Calculated properties

At the HSE06+rVV10 on r2SCAN+rVV10 geometries level, 1H-MoSe2 monolayer, free-standing, with one top-side Se point vacancy and one Zr atom (remark: the same calculation in r2SCAN+rVV10 missed its lab check) shows an E_b at the lowest-energy site, relative to the free atom (positive = bound) of 7.22 eV and an energy of the lowest-energy site referenced to the adatom on the pristine sheet of -4.65 eV.